DFT results

| Crystal | Symmetry | Case | Functional | Computed E_g [eV] |
|---|---|---|---|---|
| C₁₈H₈N₄O₂ | C2/m, no. 12 | at 1 GPa | HSE06+D3(BJ) | 2.70 |